G0W0@ωB97X-D3(BJ)//ωB97X-D3(BJ) run on gaseous MoO2Cl(NMe2), name: chloro(dimethylamido)dioxomolybdenum (remark: not checked against measurements) finished: ionisation energy of occupied level 19, counted from the highest, degenerate levels grouped = 28.6 eV
LDA on r2SCAN+rVV10 geometries run on free-standing Hf0.5Zr0.5O2 slab (parent phase: monoclinic P21/c, orientation: (010), cation layers: 6), ordering: alternating Hf/Zr planes, biaxial strain: +3%, adsorbates: none (remark: not checked against measurements) finished: absolute vacuum-level difference between the two surfaces = 0.02 eV
DFT-HSE06 run on wurtzite gallium mononitride (P6_3mc, hexagonal), Cd-In pair (Cd_Ga–In_Ga), charge +1, spin 1, about C1 symmetry, nucleus: Ga with 4 N at 1.93 to 1.96 Å, 1.96 Å from the atom with the most spin (remark: the isotropic part lacks core polarization) finished: ⁶⁹Ga A-tensor eigenvalue of least magnitude = -43.1 MHz, middle principal value of A(⁶⁹Ga) by magnitude = -46.8 MHz, largest-magnitude principal value of the ⁶⁹Ga hyperfine tensor = -47.4 MHz
DFT-PBEsol run on hydroxylated monoclinic HfO2(-111), with 2.3 terminal OH and 2.3 bridging OH per nm², band of the antisymmetric Ga-C stretch of CH2 bonded to C and Ga (one mode per cell) at the reacting site after the step O-H* + GaEt3 → O-GaEt2* + C2H6, 1.3 nm² cell (remark: such values missed their lab check in r2SCAN+rVV10; the product may have lower forms) finished: harmonic wavenumber = 555 cm-1
ωB97M-V//ωB97X-D3(BJ) run on gas-phase protolysis Sc(Me-amd)Cp2 + N2H4 → Sc(Me-amd)(NH2NH)Cp + CpH, Me-amd: N,N'-dimethylacetamidinate finished: Eckart tunnelling factor κ at 100 °C for the highest TS = 2, Eckart tunnelling factor κ at 200 °C for the highest TS = 1.5, Eckart tunnelling factor κ at 300 °C for the highest TS = 1.3, Eckart tunnelling factor κ at 400 °C for the highest TS = 1.2
PBEsol ΔSCF on r2SCAN+rVV10 geometries run on α-cristobalite SiO2(101) with 4.9 single silanols per nm², C atom (in C12H31GaN3; bonded to 3 H and C; C-C 1.53 Å; one of 5 alike) of reacted Ga(NEt2)3 (turned into C12H31GaN3 (with H from the slab, on O)), coverage 0.61 per nm² (remark: its lab check passed, but had no case like this; other products may be lower) finished: EB(C 1s) (adsorbate-free surface E_vac = 0, calibrated to one experimental line) = 290.34 eV
ωB97M-V//ωB97X-D3(BJ) run on gas-phase SiBr4 + AlI3 ligand-exchange product complex before dissociation into SiBr3I and AlBrI2, S = 0 (remark: not checked against measurements) finished: enthalpy minus the summed enthalpies of the isolated reactants, all at 298 K = -29.6 kJ mol⁻¹
DFT-HSE06 run on SiO2 on (111) silicon, added F atom (bonded to 1 Si at 1.61 Å; 1.8 Å into the amorphous SiO2 from the interface) at a Si dangling bond (backed by two O and one Si) with added F (charge 0; 1.6 Å into the amorphous SiO2 from the interface) in a stack (remark: one small model of the interface) finished: fluorine partial atomic charge (IAO scheme, ground state) = -0.54 e